Calculated properties

WSi$_{2}$ (C11b), (112)[1$\bar{1}$0] symmetric tilt GB, C on Si site, one solute atom per 0.82 nm² by DFT (PBEsol) (remark: not checked against measurements; the solute relaxes over 1 Å off that site) => segregation energy at the most stable site, relative to a substitutional site in bulk WSi$_{2}$ (negative = favorable segregation) -3.00 eV